First-principles data

Calculations on the intermediate for Zn-Te bond breaking in aqueous H<sub>3</sub>PO<sub>4</sub> etching of ZnTe (cluster model Zn(OH)(H<sub>2</sub>O)<sub>2</sub>-TeH) (3 further explicit waters, etchant at 1 mol/L, a path on which the metal first binds the new group; at this point: with the bond whole and a new group other than water on the metal) with ωB97M-V/SMD//B3LYP-D4 yield a Zn-Te WBO (bond to leaving group) of 0.45, an IAO charge on the central Zn atom of 1.43 e and a leaving-tellurium IAO charge of -0.66 e.